According to PBE+D3(BJ), ordered TaS0.5Se1.5 [R3m] (remark: doubtful: the average over energy may be far from the value at the Fermi level itself, and can even change the other way) has a near-Fermi-level density of states (DOS, window half-width ≈ 0.4 eV) of 0.621 states/eV per atom.
According to DFT (LDA), MoTi3S7Se [P3m1] has a theoretical Eg of 0.0 eV.